DFT results

non-crystalline SiO<sub>2</sub> carrying 4.1 Si-CH<sub>3</sub> terminations per nm² of surface, surface Si atom (bonded to 2 O and C, and to Cl of the adsorbate; 1.9 Å below the adsorbate-free surface's top heavy atom) beside reacted ZrCl4 (split into Cl3Zr (on O) and Cl (on Si)), θ = 0.69 nm⁻² by r2SCAN+rVV10 (remark: one small patch, and a learned potential made the glass; other products may be lower) -> shortest Si–O bond 1.62 Å, Si-O bond length (max) 1.65 Å, Si–C bond length 1.84 Å, silicon–chlorine bond distance to the adsorbate 2.05 Å